r²SCAN+rVV10//rev-vdW-DF2 predicts that the reaction Hdmap* → dmap* + H* on Si-terminated NiSi2(111) (Hdmap: 1-dimethylamino-2-propanol, dmap: 1-dimethylamino-2-propoxide) (remark: the same calculation in rev-vdW-DF2 missed its lab check) has an activation energy from the adsorbed reactant of 0.54 eV and a transition-state energy referenced to the vapor-phase reactant of -0.69 eV.
optB88-vdW//rev-vdW-DF2 predicts that the loss of one N atom from adsorbed NCCN to the Ru(0001) surface, leaving CCN* and N* (remark: the same calculation in rev-vdW-DF2 missed its lab check) has an activation energy from the adsorbed reactant of 0.48 eV.
r²SCAN+rVV10//rev-vdW-DF2 gives the surface reaction CCCHCC(a) → CHCC(a) + C2(a) on (Sc,Si)-terminated ScSi(010) in the c < a < b axis convention (remark: the same calculation in rev-vdW-DF2 missed its lab check) an activation energy from the adsorbed reactant of 1.15 eV.
optB88-vdW//rev-vdW-DF2 gives loss of one H atom from adsorbed SiH2Br2 to the surface, forming SiHBr2* and H*, on Si-terminated MoSi2(112) in the tetragonal phase (remark: the same calculation in rev-vdW-DF2 missed its lab check) an activation energy from the adsorbed reactant of 0.45 eV and a transition-state energy referenced to the vapor-phase reactant of -0.10 eV.